Computed values

## Ge5Si9 [R3m, No. 160]
PET-OMat-S (machine-learned potential) results
ΔEf: 0.0 eV atom⁻¹

## NbVO5 (niobium vanadium oxide) [P2/m, No. 10]
PBEsol results
remark: doubtful: it relaxed to a cell whose proportions differ from the given one's by over 8%
ΔEf: -2.5 eV atom⁻¹

## Ga2CS [R3m]
PBE results
ΔEf: 0.0 eV atom⁻¹

## ordered Cd0.75Hg0.25S [Pm, No. 6]
PBE+D3(BJ) results
remark: doubtful: it includes the strain energy of another functional's geometry
ΔEf: -0.6 eV atom⁻¹

## Ru2CoNi3Al6 [Cmmm]
PBEsol results
remark: doubtful: it includes the strain energy of another functional's geometry
ΔEf: -0.6 eV atom⁻¹

## Nb3O2S2 [Pm, No. 6]
rSCAN results
remark: doubtful: it includes the strain energy of another functional's geometry
ΔEf: -1.7 eV atom⁻¹

## BaGeSi [I41md, No. 109]
PET-MAD-S 1.6 (machine-learned potential) results
ΔEf: -0.5 eV atom⁻¹

## rock-salt tantalum(IV) carbide [Fm-3m, No. 225]
SCAN results
remark: doubtful: it includes the strain energy of another functional's geometry
ΔEf: -0.6 eV atom⁻¹
observed: formation enthalpy = -143.6 kJ/mol (298 K)

## AgGe2InO6 [R-3, No. 148]
PBE+D3(BJ) results
remark: doubtful: it includes the strain energy of another functional's geometry
ΔEf: -1.3 eV atom⁻¹

## PtNiSi2 (platinum nickel silicide) [Pmn21, No. 31]
r2SCAN results
remark: doubtful: it includes the strain energy of another functional's geometry
ΔEf: -0.6 eV atom⁻¹

## C6HfN2Zr7 [C2/m, No. 12]
PBEsol results
ΔEf: -1.2 eV atom⁻¹

## intermetallic Cs2Rb2Au7Sn2 [R3m, No. 160]
PBEsol results
ΔEf: -0.3 eV atom⁻¹